Simulation summary

Compound  System  Method  Remark  Shift of the top interface's electron barrier from the unmodified interface's [eV]
a shorted capacitor of polar (Pca21) Hf0.5Zr0.5O2 (111) between Ru(0001) electrodes  6 cation planes thick, ordered alloy, hcp Ru strained to fit the film, abrupt single-domain model, polarization counted from cubic fluorite, with Ta in place of the metal of the electrode's first plane at its top interface, polarized away from the top interface  RPBE on r²SCAN+rVV10 geometries  not checked against measurements; an electrode reconstructed  -0.51
ferroelectric o-phase (Pca21) Hf0.5Zr0.5O2 (001) layer between two grounded Ti-terminated TiN (111) contacts  8 cation planes thick, ordered alloy, rock-salt TiN strained to fit the film, abrupt single-domain model, polarization counted from cubic fluorite, with Ru in place of the metal of the electrode's first plane at its top interface, polarized away from the top interface  r²SCAN+rVV10  not checked against measurements; the film became distorted at an interface; the reference film became distorted at an interface  0.41
wurtzite Al0.67Sc0.33N(0001) capacitor with short-circuited Mo(110) electrodes  8 cation planes thick, ordered alloy with zigzag chains of the rarer cation, bcc Mo strained to fit the film, abrupt single-domain model, with W in place of the metal of the electrode's first plane at its top interface, polarized away from the top interface  TASK on r²SCAN+rVV10 geometries  not checked against measurements  -0.03